Computed values

According to HSE12s, a neutral S-on-Bi antisite in SrBiBS4 (space group P-1) (28-atom cell) has a computed HOMO-LUMO gap of 1.177 eV, a total spin moment per cell of 1 μB and a max. atomic spin moment m_s of 0.250 μB.